Calculated properties

| formula | system | method | remark | result |
|---|---|---|---|---|
| HfF3-NH2 + HCl reaction in water (Hf–N cleavage, cluster model of an oxidized Hf nitride surface) | via initial addition of the incoming ligand to the metal, 1 M etchant as a preformed complex, 3 added explicit waters | DLPNO-CCSD(T)/CBS//B3LYP-D4 plus ωB97M-V/SMD solvation | this method missed its lab check; the metal has fewer neighbors than in many solids, so may react far more easily than its film; the metal may hold too few waters; ωB97M-V's barriers on metals are below measured ones | Gibbs energy barrier at 25 °C (largest rise from the reactants or any minimum reached first) 44.9 kJ/mol; log10 of the Eyring rate per bond in s⁻¹ (25 °C, 1 mol/L of preassociated etchant) 4.9 |
| peroxyacetic acid/HF oxidation of the Si-H bond in the SiGe cluster model SiH2(GeH3)-H, in water | 3 extra explicit water molecules, etchant 1 M with components pre-complexed, non-lowest alternative, concerted one-step oxidation | ωB97M-V/SMD//B3LYP-D4 | this method missed its lab check | Gibbs energy barrier at 25 °C (largest rise from the reactants or any minimum reached first) 139.8 kJ/mol |
| silicon nitride wet-etch step in which H2O cleaves the Si-N bond of the model cluster SiF3-NHSiH3 in aqueous solution | associative pathway in pure water, 2 extra explicit H2O | DLPNO-CCSD(T)/CBS//B3LYP-D4 plus ωB97M-V/SMD solvation | this method missed its lab check; ωB97M-V's Si-N barriers are far below those from measured etch rates | Gibbs energy barrier at 25 °C (largest rise from the reactants or any minimum reached first) 53.7 kJ/mol; log10 of the Eyring rate per bond in s⁻¹ (25 °C, in pure water) 3.4 |
| cleavage of the Ge–Ge bond in Ge(OH)2F-GeH3 (Ge cluster model) by HF in aqueous solution | 3 added explicit waters, c(etchant) = 1 mol/L, along the associative path | ωB97M-V/C-PCM//B3LYP-D4 | this method missed its lab check; ωB97M-V's barriers for Ge and SiGe are far above those from measured etch rates | Gibbs energy barrier at 25 °C (largest rise from the reactants or any minimum reached first) 177.2 kJ/mol; log10 of the Eyring rate per bond in s⁻¹ (25 °C, 1 mol/L of etchant) -18.2 |
| the aqueous cleavage of the Sc-O bond of Sc(OH)2(H2O)-OSc(OH)2(H2O) (a cluster model of Sc2O3) by F⁻ | 3 further explicit waters, etchant at 1 mol/L, a path on which the metal first binds the new group | ωB97M-V/SMD//B3LYP-D4 | this method missed its lab check; the metal has fewer neighbors than in many solids, so may react far more easily than its film; the metal may hold too few waters; ωB97M-V's barriers on metals are below measured ones; forms with a further bridge, which can be much lower, were left out | Gibbs energy barrier at 25 °C (largest rise from the reactants or any minimum reached first) 31.2 kJ/mol; log10 of the Eyring rate per bond in s⁻¹ (25 °C, 1 mol/L of etchant) 7.3 |
| wet-etch step in which H2PO4⁻(aq) cleaves the Zn-O bond of Zn(OH)(H2O)2-OZn(OH)(H2O)2 (a cluster standing in for IGZO, ITO or another oxide of In, Ga, Zn or Sn) | +3 explicit H₂O, c(etchant) = 1 mol/L, metal first coordinates the entering group, alternative to the most favorable path found | LC-ωPBE-D3(BJ)/SMD//B3LYP-D4 | this method missed its lab check; the metal has fewer neighbors than in many solids, so may react far more easily than its film; the metal may hold too few waters; ωB97M-V's barriers on metals are below measured ones; forms with a further bridge, which can be much lower, were left out | Gibbs energy barrier at 25 °C (largest rise from the reactants or any minimum reached first) 19.3 kJ/mol |
| aqueous-phase scission of the silicon–oxygen bond in Si(OH)2F-OSi(OH)3 (a molecular model for SiO2) by the F⁻ ion | 2 added explicit waters, c(etchant) = 1 mol/L, along the associative path | ωB97M-V/SMD//B3LYP-D4 | this method missed its lab check | Gibbs energy barrier at 25 °C (largest rise from the reactants or any minimum reached first) 63.0 kJ/mol; log10 of the Eyring rate per bond in s⁻¹ (25 °C, 1 mol/L of etchant) 1.8; log10 of the second-order Eyring rate constant per bond in L mol⁻¹ s⁻¹ (25 °C, dilute limit) 6.5 |
| aqueous scission of the silicon–nitrogen bond in SiF3-NHBH2 (a molecular model for SiBN) by HF in the presence of H3O⁺ | microsolvated by 3 additional H2O, c(preassociated etchant) = 1 mol/L, associative path | r²SCAN-D4/SMD//B3LYP-D4 | this method missed its lab check; ωB97M-V's Si-N barriers are far below those from measured etch rates | Gibbs energy barrier at 25 °C (largest rise from the reactants or any minimum reached first) 53.4 kJ/mol; log10 of the Eyring rate per bond in s⁻¹ (25 °C, 1 mol/L of preassociated etchant) 3.4 |
| oxidation of the Si-Si bond of cluster-model silicon, Si(OH)3-Si(OH)3, by the HO2⁻ ion in water | 3 extra explicit H2O, [etchant] = 1 M, multistep oxidation pathway | LC-ωPBE-D3(BJ)/SMD//B3LYP-D4 | this method missed its lab check | Gibbs energy barrier at 25 °C (largest rise from the reactants or any minimum reached first) 43.7 kJ/mol; log10 of the Eyring rate per bond in s⁻¹ (25 °C, 1 mol/L of etchant) 5.1 |
| aqueous-phase scission of the silicon–germanium bond in Si(OH)F2-GeH3 (a molecular model for SiGe) by the F⁻ ion | plus 3 explicit H2O, etchant conc. 1 M, proceeding associatively on a path other than the lowest found | r²SCAN-D4/SMD//B3LYP-D4 | this method missed its lab check; ωB97M-V's barriers for Ge and SiGe are far above those from measured etch rates | Gibbs energy barrier at 25 °C (largest rise from the reactants or any minimum reached first) 53.6 kJ/mol |
| B–O bond scission by F⁻(aq) in the B(OH)2–OSi(OH)3 cluster model of borosilicate glass | 1 further explicit water, [etchant] = 1 M, associative path, not the lowest found | r²SCAN-D4/SMD//B3LYP-D4 | this method missed its lab check; with so few waters the barrier may be far off | Gibbs energy barrier at 25 °C (largest rise from the reactants or any minimum reached first) 82.2 kJ/mol |
| aqueous cleavage of the Si-O bond of Si(OSiH3)2(O⁻)-OSiH3 (a cluster model of SiO2 in an alkali) by HF | 3 added explicit waters, c(etchant) = 1 mol/L, along the associative path | PBE0-D3(BJ)/SMD//B3LYP-D4 | this method missed its lab check | Gibbs energy barrier at 25 °C (largest rise from the reactants or any minimum reached first) 55.1 kJ/mol; log10 of the Eyring rate per bond in s⁻¹ (25 °C, 1 mol/L of etchant) 3.1 |
| aqueous-phase HCl attack that cleaves the Zr–O bond of the Zr-silicate model cluster ZrF3-OSi(OH)3 | 3 additional explicit water molecules, 1 M pre-associated etchant, alternative to the lowest pathway found, incoming group binds to the metal first | LC-ωPBE-D3(BJ)/SMD//B3LYP-D4 | this method missed its lab check; the metal has fewer neighbors than in many solids, so may react far more easily than its film; the metal may hold too few waters; ωB97M-V's barriers on metals are below measured ones; forms with a further bridge, which can be much lower, were left out | Gibbs energy barrier at 25 °C (largest rise from the reactants or any minimum reached first) 42.4 kJ/mol |
| H3O⁺-assisted acid hydrolysis of the Ge-Ge σ bond in GeH2(OH)-GeH3 in water (cluster model of germanium) | 3 extra explicit H2O, [etchant] = 1 M, direct route, no adduct | PBE0-D3(BJ)/SMD//B3LYP-D4 | this method missed its lab check; probably too high, as the hydronium must stay beside the bond; ωB97M-V's barriers for Ge and SiGe are far above those from measured etch rates | Gibbs energy barrier at 25 °C (largest rise from the reactants or any minimum reached first) 177.7 kJ/mol; log10 of the Eyring rate per bond in s⁻¹ (25 °C, 1 mol/L of etchant) -18.3 |
| Si(SiH3)3-Cl + HF2⁻ (Si-Cl cleavage in water, cluster model of halogen-etched Si) | 1 further explicit water, etchant at 1 mol/L, associative path | ωB97M-V/SMD//B3LYP-D4 | this method missed its lab check; with so few waters the barrier may be far off | Gibbs energy barrier at 25 °C (largest rise from the reactants or any minimum reached first) 15.2 kJ/mol; log10 of the Eyring rate per bond in s⁻¹ (25 °C, 1 mol/L of etchant) 10.1 |
| oxidation of the In–P bond in the InP cluster model In(OH)2(H2O)-PH2 by H2O2 in aqueous solution | no further explicit waters, etchant at 1 mol/L, an alternative to the lowest path found, multistep oxidation | ωB97M-V/SMD//B3LYP-D4 | this method missed its lab check; the vibrations don't confirm a saddle; probably too high, as this functional overestimates saddles with a long O-O bond; the metal has fewer neighbors than in many solids, so may react far more easily than its film; the metal may hold too few waters; ωB97M-V's barriers on metals are below measured ones | Gibbs energy barrier at 25 °C (largest rise from the reactants or any minimum reached first) 132.8 kJ/mol |
| scission by HF(aq) with H3PO4(aq) of the Si–N bond in the Si(NHSiH3)2(NH2)-NH2 cluster model of SiN_x | microsolvated by 3 additional H2O, c(preassociated etchant) = 1 mol/L, associative path | ωB97M-V/SMD//B3LYP-D4 | this method missed its lab check; ωB97M-V's Si-N barriers are far below those from measured etch rates | Gibbs energy barrier at 25 °C (largest rise from the reactants or any minimum reached first) 37.4 kJ/mol; log10 of the Eyring rate per bond in s⁻¹ (25 °C, 1 mol/L of preassociated etchant) 6.2 |
| splitting of the silicon model compound SiH2(SiH3)-SiH3 at the Si-Si bond by the HF2⁻ anion in water | 4 added explicit waters, c(etchant) = 1 mol/L, along the associative path | r²SCAN-D4/SMD//B3LYP-D4 | this method missed its lab check | Gibbs energy barrier at 25 °C (largest rise from the reactants or any minimum reached first) 101.1 kJ/mol; log10 of the Eyring rate per bond in s⁻¹ (25 °C, 1 mol/L of etchant) -4.9 |
| Si-N cleavage reaction in silicon nitride wet etching by aqueous H2F3⁻ (model cluster Si(NH2)F2-NHSiH3) | 3 added explicit waters, c(etchant) = 1 mol/L, along the associative path | ωB97M-V/C-PCM//B3LYP-D4 | this method missed its lab check; another path, with a much lower barrier, may be taken instead; ωB97M-V's Si-N barriers are far below those from measured etch rates | Gibbs energy barrier at 25 °C (largest rise from the reactants or any minimum reached first) 44.5 kJ/mol; log10 of the Eyring rate per bond in s⁻¹ (25 °C, 1 mol/L of etchant) 5.0 |
| aqueous SiF3-OSi(OH)3 + HF reaction (Si–O cleavage, SiO2 cluster model) | without additional explicit water molecules, etchant 1 mol L⁻¹, associative route | DLPNO-CCSD(T)/CBS//B3LYP-D4 plus ωB97M-V/SMD solvation | this method missed its lab check | Gibbs energy barrier at 25 °C (largest rise from the reactants or any minimum reached first) 115.2 kJ/mol; log10 of the Eyring rate per bond in s⁻¹ (25 °C, 1 mol/L of etchant) -7.4 |
| aqueous-phase rupture of the Zr–N linkage in ZrF3-NH2, a molecular model of surface-oxidised zirconium nitride, by water alone | hydrolytic cleavage in neat water with 3 additional explicit waters | DLPNO-CCSD(T)/CBS//B3LYP-D4 plus ωB97M-V/SMD solvation | this method missed its lab check; the metal has fewer neighbors than in many solids, so may react far more easily than its film; the metal may hold too few waters; ωB97M-V's barriers on metals are below measured ones | Gibbs energy barrier at 25 °C (largest rise from the reactants or any minimum reached first) 47.5 kJ/mol; log10 of the Eyring rate per bond in s⁻¹ (25 °C, in pure water) 4.5 |
| aqueous cleavage of the Si-O bond of Si(OH)2-O in the ring Si(OH)2O(SiH2O)2 (a cluster model of strained SiO2) by HF2⁻ with NH4⁺ | microsolvated by 3 additional H2O, c(preassociated etchant) = 1 mol/L, associative path | LC-ωPBE-D3(BJ)/SMD//B3LYP-D4 | this method missed its lab check | Gibbs energy barrier at 25 °C (largest rise from the reactants or any minimum reached first) 59.7 kJ/mol; log10 of the Eyring rate per bond in s⁻¹ (25 °C, 1 mol/L of preassociated etchant) 2.3 |
| Si–N scission of a water-solvated silicon nitride cluster (Si(OH)F2-NHSiH3) by H3PO4 in combination with the H3O⁺ cation | explicit solvation by 3 extra waters, 1 molar etchant in preassociated form, associative channel, distinct from the lowest channel identified | ωB97M-V/SMD//B3LYP-D4 | this method missed its lab check; rough, as a constrained structure stands in for a saddle; ωB97M-V's Si-N barriers are far below those from measured etch rates | Gibbs energy barrier at 25 °C (largest rise from the reactants or any minimum reached first) 51.8 kJ/mol |
| the aqueous cleavage of the Sn-N bond of Sn(OH)3-NHSn(OH)3 (a cluster model of the oxidised surface of a nitride of Sn) by H2O2 (keeping its O-O bond) | 3 further explicit waters, etchant at 1 mol/L, a path on which the metal first binds the new group | ωB97M-V/SMD//B3LYP-D4 | this method missed its lab check; the metal has fewer neighbors than in many solids, so may react far more easily than its film; the metal may hold too few waters; ωB97M-V's barriers on metals are below measured ones; forms with a further bridge, which can be much lower, were left out | Gibbs energy barrier at 25 °C (largest rise from the reactants or any minimum reached first) 58.9 kJ/mol; log10 of the Eyring rate per bond in s⁻¹ (25 °C, 1 mol/L of etchant) 2.5 |